Crystal	Symmetry	Functional	Result
MgCu2SiS2Te2	C2	WC	electron effective mass 0.16 m_0
NbNiIrPt intermetallic	No. 47	MS-B86bl	N(E) within ~0.2 eV of E_F 0.374 states/eV per atom; average Fermi velocity 3.547 10⁵ m/s